Computed values

DFT (r2SCAN) predicts that a pair made of nitrogen substituting for oxygen and germanium substituting for yttrium in cubic O3Y2 (charge -2, on the Y site with 6 O at 2.28 Å, atom: Y with 5 O at 2.18 to 2.38 Å and 1 N at 2.36 Å, 2.4 Å from the defect) has a net Bader charge on Y in the ground state of 2.17 e and a defect-induced change in the Bader charge on yttrium of -0.03 e. RPBE//r2SCAN+rVV10 gives the reaction O-H* + Hf(NEtMe)4 → O-Hf(NEtMe)3* + HNEtMe (first ligand exchange) on chlorinated α-Al2O3(0001), with 5.1 terminal Cl and 5.1 bridging OH per nm² (1.37 nm² cell) (remark: not checked against measurements; other bonds change too) a reaction energy after desorption of the gaseous product, relative to the separated reactants of 0.75 eV, a reaction energy from separated reactants to adsorbed products, before desorption of 1.64 eV and a product desorption energy of -0.89 eV. hybrid DFT (HSE06) predicts that O vacancy with 2 added F atoms near the amorphous HfO2/amorphous SiO2 interface (z = 2.0 Å into amorphous HfO2, with z = 0 at interface 1) (remark: one site in one model) has a total spin magnetization in charge state +1 of 1 μB and a maximum on-site spin moment from Hirshfeld partitioning, on O, charge state +1 of 0.53 μB. HSE06 (relaxed in HSE06) gives oxygen vacancy in amorphous mixed In–Zn oxide, metal ratio In:Zn = 2:1 (simulation cell of 168 atoms, sample ID 7, Fermi level at the conduction band bottom, energies vs. ½O2) (remark: a learned potential made the glass; not checked against measurements) an E_f at the most stable site (q = +2) of 1.34 eV. DFT (r2SCAN) predicts that CW (space group P-6m2) (WC-type phase, hydrostatically compressed to 4 GPa, then stretched along [0001], other stresses kept at their preload values, stress and strain measured from the preloaded state) (remark: past the first instability in r2SCAN) has a length of the most stretched W–C bond at 15% tensile strain of 2.309 angstrom, a length of the most stretched W–C bond at 17.5% tensile strain of 2.330 angstrom, a length of the most stretched W–C bond at 20% tensile strain of 2.352 angstrom, a length of the most stretched W–C bond at 22.5% tensile strain of 2.373 angstrom, a length of the most stretched W–C bond at 25% tensile strain of 2.393 angstrom and a length of the most stretched W–C bond at 27.5% tensile strain of 2.415 angstrom. DFT (r2SCAN) predicts that Zr at a Σ = 13 (31-40)[0001] symmetric tilt GB in hexagonal close-packed Ru (A = 0.83 nm² per solute) (remark: only its sign was checked against measurements; the host has moments that may be an artifact) has a change in ideal work of separation per segregant atom, Rice-Wang thermodynamic model, segregant remaining at its as-fractured site (negative if embrittling) of 0.13 eV and a change in work of separation per unit area (solute left in its as-cleaved position) of 0.03 J/m2. r2SCAN+rVV10 on r2SCAN geometries gives an W atom inserted into amorphous HfO2 (in charge state +4, EF = (E_VBM + E_CBM)/2, averaged over the most favourable site per cell) (remark: not checked against measurements; a learned potential made the glass) a solution energy with bulk tungsten as the reference state of 1.27 eV and a solution energy relative to an isolated W atom of -7.08 eV. r2SCAN molecular dynamics gives one impact of a neutral 15 eV Ar atom on (2×1)-O phase on Mo(110), with half a monolayer of O in threefold hollow sites (normal incidence, aimed 0.1 Å from the highest Mo atom, on a line passing 1.77 Å from O 1.1 Å above the top and 1.78 Å from O 1.1 Å above the top, slab at 0 K, depth measured below the host's highest atom, negative above it) (remark: one trajectory, not a mean) a lattice kinetic energy of the slab at time 1.3 fs of 0.00 eV, a lattice kinetic energy of the slab at time 8.9 fs of 0.00 eV, a lattice kinetic energy of the slab at time 16.6 fs of 0.01 eV, a lattice kinetic energy of the slab at time 24.7 fs of 0.25 eV, a lattice kinetic energy of the slab at time 36.3 fs of 2.86 eV and a lattice kinetic energy of the slab at time 51.4 fs of 6.33 eV. LAK on r2SCAN geometries predicts that an In atom (bonded to 6 O; 2.50 Å from the defect) at interstitial H (charge -1; as a hydroxyl; nearest metals In at 2.5 Å, In at 2.5 Å, In at 2.7 Å, Zn at 2.8 Å and In at 2.9 Å) in amorphous In-Zn oxide (In:Zn = 1:1) (remark: such values missed their lab check, which had only other elements; a learned potential made the glass; it may ionize in a larger cell; metals trap two of the electrons, and in HSE06 such forms are almost never as stable as charge +1) has a ¹¹⁵In NMR quadrupolar coupling parameter C_Q of 135 MHz. DFT (r2SCAN) predicts that a Ga dangling bond back-bonded to three N atoms near the interface of SiO2 on the polar faces of Al0.25Ga0.75N (0.6 Å into the Al0.25Ga0.75N from interface 1, the metal face, (0001), of Al0.25Ga0.75N against SiO2, total charge 0, reaction: among the atoms of Ga• + HCl, a step that breaks Ga-Cl, Ga-H, Ga-O and Cl-H and forms Al-Cl and O-H) (remark: one path at one site in one model; a more direct path may be much lower; may include a change elsewhere in the stack; only H's modes are counted, with one too many at the saddle; not checked against measurements) has a zero-point energy correction to the forward activation energy, with hydrogen of 0.000 eV, a ΔZPE of the forward barrier for D of 0.000 eV, a ΔZPE of the reverse barrier with hydrogen of -0.150 eV, a ZPE(transition state) − ZPE(final state) for deuterium of -0.106 eV, a zero-point energy of the products minus that of the reactants, with hydrogen of 0.150 eV and a ZPE correction to the reaction energy (D) of 0.106 eV. HSE06 on r2SCAN geometries gives an O atom (bonded to 4 In at 2.21 to 2.23 Å) in In-Zn-O in the amorphous phase (In:Zn at. ratio 5:1) (undefected host, quenched structure no. 7) (remark: such values missed their lab check; a learned potential made the glass; the sign means little, as η is near 1) a C_Q(¹⁷O) of 1.43 MHz. PBEsol on r2SCAN geometries predicts that shear displacement of 1/3[11-20] across the (0001) slip plane in CoSn (space group P6/mmm) (interplanar spacing 2.10 Å at the slip plane) (remark: not checked against measurements) has an unstable stacking energy, atoms relaxed only perpendicular to the fault plane of 1274 mJ/m². PBEsol at r2SCAN's lattice predicts that a pair made of titanium substituting for zirconium and carbon substituting for oxygen in monoclinic O2Zr (charge +4, at a 3-fold site of O, C1 symmetry, local vibrational mode: the highest of 2, mainly a stretch of O-C) (remark: its lab check passed, but had no case like this; the structure may be metastable in r2SCAN) has a harm. freq. of 1424 1/cm. B2GP-PLYP-D3(BJ)//ωB97X-D3(BJ) predicts that gaseous BMe3(SMe2) (name: (dimethyl sulfide)trimethylboron) (remark: not checked against measurements; the ion is at best metastable) has a VDE (anion optimizes to a loose complex of fragments) of 3.03 eV. RPBE on r2SCAN geometries gives rhenium hopping between interstitial positions in MoSi2 (space group I4/mmm) (remark: not checked against measurements) a migration barrier within the (001) plane of 1.28 eV, a barrier to long-range 3D migration of 2.02 eV, a true interstitial energy above the ground-state configuration on a host lattice site of 0.08 eV and an activation energy for migration as a true interstitial, with no stop on a host atom's site of 1.19 eV. r2SCAN+rVV10 gives a surface O atom (bonded to H and Si, and to Co of the adsorbate; level with the adsorbate-free surface's top heavy atom) beside the adsorbed product of the step O-Co(C5H5)* + HCOOH → O-Co(O2CH)* + CpH (earlier: CoCp2 binds at O-H and loses Cp as CpH) on (101) surface of α-cristobalite SiO2 with a single-silanol density of 4.9 nm⁻² (surface coverage 0.61 nm⁻²) (remark: the product may have lower forms) a bonded O–H distance of 0.97 angstrom, a bonded O–Si distance of 1.67 angstrom and a substrate–adsorbate bond distance d(O–Co) of 2.06 angstrom.